Task: estimate the r²SCAN+rVV10 result for a surface Ir atom (bonded to 9 Ir, and to W of the adsorbate; 0.1 Å above the adsorbate-free surface's top heavy atom) beside intact adsorbed W(NtBu)2(NMe2)2 on bare Ir(111) (coverage 0.63 per nm²).
Answer: d_min(Ir–Ir) 2.66 Å, longest Ir–Ir bond length 2.90 Å and surface–adsorbate Ir–W bond length 2.61 Å